{"formula": "LuNbO4", "sg": "P2/c", "case": "Zr on Lu's site, in the growth that favours it most", "xc": "r2SCAN with HSE06 band edges", "remark": "further charges may be stable", "formation energy with Fermi level in mid gap [eV]": -1.24}
{"formula": "ordered zinc-blende Si0.5Ge0.5", "case": "interstitial hafnium (Hf_{i}) diffusion, charge state 0, unpaired electrons: 2", "xc": "r2SCAN meta-GGA", "remark": "If the spin changes on the way, to 0 unpaired electrons, the barrier in HSE06 could be as low as 1.75 eV", "migration barrier (in all three dimensions) [eV]": 1.89}